At the revTPSS level, monoclinic NbTaSn2O7 in #8 shows a theoretical minimum direct band gap of 1.832 eV.
At the TASK level, trigonal MgRbSbCl6 in #149 (remark: doubtful) shows a conduction-band effective mass of 2.81 m_0.
At the HSE06 level, inverse perovskite InLa3N shows a theoretical band gap of 0.00 eV.
At the r²SCAN level, cubic AgNi3N in #221 ((001) biaxial strain, ε_∥ = +3%, ε_⊥ = 0) shows a lowest zone-center optical phonon frequency (negative if imaginary) of 134.2 cm^-1.
According to LDA, orthorhombic Mg2Fe in #63 has a N(E) within ~0.2 eV of E_F of 0.598 states/eV per atom, a spin polarization near the Fermi level of -38.11 % and a largest atomic spin magnetic moment of 2.365 Bohr magnetons.
According to r2SCAN+D4, monoclinic Al3GaN3As in #6 (+0.8% uniaxial deformation along [100]) has a N(E) within ~0.2 eV of E_F of 0.045 states/eV per atom, an E_strained − E_unstrained of 0.620 meV atom⁻¹ and a uniaxial stress (tension positive) of 1.990 GPa.
At the PET-OMat-S (machine-learned potential) level, tetragonal AlInNi2Pd2Ti2 in #115 shows a lowest zone-center optical phonon frequency (negative if imaginary) of 56.97 cm^-1.
According to HSE06, NaCdIrH6 in F-43m (at 2.5 GPa) (remark: without LO-TO splitting) has a highest-frequency Γ mode without LO–TO splitting of 2163 cm^-1.